Calculated properties

Within RPBE ΔSCF on r2SCAN+rVV10 geometries, a surface Mo atom (bonded to 10 Mo, and to O and C of the adsorbate; level with the adsorbate-free surface's top heavy atom; one of 3 alike) beside intact adsorbed Cr(CO)6 on bare Mo(110) (coverage 0.89 per nm²) (remark: its lab check passed, but had no case like this) is found to have a Mo 3d5/2 core-level binding energy (CLBE, Fermi-level reference, aligned to one measured peak) of 227.85 eV and a molybdenum 3d5/2 core-electron binding energy shift (ΔCEBE) from the same level in the substrate of -0.05 eV.

V_O–N complex near the a-HfO2/a-In2O3 interface (1.0 Å into the a-HfO2 from interface 1) was studied in HSE (remark: one site in one model; a metastable level; the defect moves or rebonds away from this site; includes a wider rearrangement of the stack; this method missed its lab check), where its E(+4/+3) − EV, with EV of amorphous In2O3 equals 1.76 eV.

A Ga atom (bonded to 5 O; 3.53 Å from the defect) at an O vacancy holding one H (charge -1; as H on metal; the missing O was bonded to 2 In and 1 Ga; nearest metals Ga at 1.8 Å, In at 2.0 Å, In at 2.4 Å, In at 3.4 Å and In at 3.5 Å) in non-crystalline In-Ga oxide of metal composition In:Ga = 2:1 was studied in r²SCAN (remark: not checked against measurements; a learned potential made the glass; it may ionize in a larger cell; metals trap two of the electrons, and in HSE06 such forms are almost never as stable as charge +1; includes a lasting rearrangement of the glass; without the cell's charged background, about 0.2 eV higher per unit of positive charge; with the core hole its sign may differ), where its initial-state Ga 1s binding energy relative to the average for gallium in the defect-free film equals 0.12 eV and its ΔEB(Ga 1s, initial state) with respect to the same site in the defect-free cell equals 0.08 eV.

A Ga atom (bonded to 4 O; 3.85 Å from the defect) at an O vacancy (charge +2; the missing O was bonded to 3 Ga; nearest metals Ga at 1.8 Å, Ga at 2.1 Å, Ga at 2.8 Å, In at 3.1 Å and Ga at 3.5 Å) in non-crystalline In-Ga oxide of metal composition In:Ga = 1:2 was studied in r²SCAN (remark: not checked against measurements; a learned potential made the glass; without the cell's charged background, about 0.2 eV higher per unit of positive charge; with the core hole its sign may differ), where its initial-state Ga 1s binding energy relative to the average for gallium in the defect-free film equals 0.12 eV and its ΔEB(Ga 1s, initial state) with respect to the same site in the defect-free cell equals 0.18 eV.

Within LC-ωPBE, a Ga dangling bond back-bonded to three As atoms near the Al2O3/In0.5Ga0.5As(110) interface (1.2 Å into the In0.5Ga0.5As from interface 1, the upper (110) face of In0.5Ga0.5As against Al2O3, total charge 0, reaction: Ga• + H2 → Ga-H + H) (remark: one path at one site in one model; the released atom ends up bonded, not free; not checked against measurements) is found to have an EIS relative to neutral DB + H2(g) of 0.22 eV and a transition-state energy, ETS, with the bare neutral dangling bond and H2 in the gas phase as the energy zero of 1.38 eV.

Within HSE, a Si-for-Ga substitution paired with a N interstitial in wurtzite GaN [P6_3mc] (charge +1, spin 1/2, about Cs symmetry, nucleus: Ga with 4 N at 1.90 to 1.92 Å, 1.9 Å from the atom with the most spin, mean of 2 alike) (remark: the isotropic part lacks core polarization) is found to have an A_iso(⁶⁹Ga) of -80.6 MHz and a ⁶⁹Ga anisotropic hyperfine parameter b (A∥ = a + 2b) of -1.86 MHz.

Within r2SCAN+rVV10, a free-standing Hf0.5Zr0.5O2 slab (parent phase: tetragonal P42/nmc, orientation: (101), cation layers: 6) (Miller indices w.r.t. a = 3.6, b = 3.6, c = 5.2 Å, alternating Hf/Zr planes, clean, 1 V_O and 2 Lu_Hf per 45 Å², dopants in the outermost cation plane) (remark: not checked against measurements; the doped film is only metastable) is found to have a mean Lu ECoN of 6.1, a mean Lu–ligand bond length of 2.247 Å, a mean Lu Bader charge of 2.15 e, a shortest Lu–Lu distance of 3.61 Å, a shortest Lu–V_O distance of 2.22 Å and a mean per-bond change in bond vector at large distances from the dopants of 0.01 Å.

Ta in an interstitial position in AlInP2 [P-4m2] was studied in DD-RSH-CAM (remark: a lower state may be missing; spin-orbit coupling matters here, and is left out; less sure for a partly filled d or f shell; a charge may not be stable; this method missed its lab check), where its E(0/−1) - E_VBM equals 2.27 eV and its E_CBM - E(0/−1) equals 0.10 eV.